First-principles data

Cd3Hg3SSe5 [P3m1]
functional: HSE06
calculated smallest valence-to-conduction band gap at the same k-point: 0.604 eV

trigonal GeSb4Te7, -0.5% (0001) biaxial strain
functional: HSE06@PBE
remark: doubtful: the step to a band edge, which was taken from another method's bands, may not hold here
calculated smallest valence-to-conduction band gap at the same k-point: 0.260 eV

ScInBi2O6 [R3]
functional: r2SCAN0
calculated smallest valence-to-conduction band gap at the same k-point: 5.436 eV

GaAlAsSb [R3m], under uniaxial strain of +2% in the [0001] direction
functional: GW (G0W0 from PBEsol)
calculated smallest valence-to-conduction band gap at the same k-point: 1.016 eV

In2SeS [P3m1]
functional: GW (G0W0 from PBEsol)
calculated smallest valence-to-conduction band gap at the same k-point: 1.018 eV

B2NP [P3m1], -1% biaxial strain in the (11-20) plane
functional: PBE
calculated smallest valence-to-conduction band gap at the same k-point: 0.882 eV

Y3Si6N11 [P4bm], -1.5% (001) biaxial strain
functional: PBEsol
calculated smallest valence-to-conduction band gap at the same k-point: 3.015 eV

HfZr2TiS8 [P-4m2]
functional: HSE06
calculated smallest valence-to-conduction band gap at the same k-point: 1.208 eV

NaInS2 [R-3m], +1% (0001) biaxial strain
functional: HSE06@PBE
calculated smallest valence-to-conduction band gap at the same k-point: 2.994 eV

GeSi2 [Imma], at 1.5 GPa
functional: GW (G0W0 from PBEsol)
calculated smallest valence-to-conduction band gap at the same k-point: 1.389 eV

Sn3Si3N8 [Pm], +1.2% (010) biaxial strain
functional: LDA
calculated smallest valence-to-conduction band gap at the same k-point: 1.484 eV

In4GaAlP6 [Cm], -1.5% uniaxial strain along [100]
functional: PBE
calculated smallest valence-to-conduction band gap at the same k-point: 0.831 eV

BaSrHf2O6 [P4/mmm]
functional: HSE06@PBE
calculated smallest valence-to-conduction band gap at the same k-point: 5.450 eV

Sc2Ge2Te5 [P-3m1], under uniaxial strain of +1% in the [1-100] direction
functional: PBEsol0
calculated smallest valence-to-conduction band gap at the same k-point: 1.656 eV

ScTaO4 [I-4m2], under uniaxial strain of -3% in the [100] direction
functional: AM05
calculated smallest valence-to-conduction band gap at the same k-point: 2.937 eV

Li2ClBr [P3m1], +1% (0001) biaxial strain
functional: B3LYP
calculated smallest valence-to-conduction band gap at the same k-point: 6.830 eV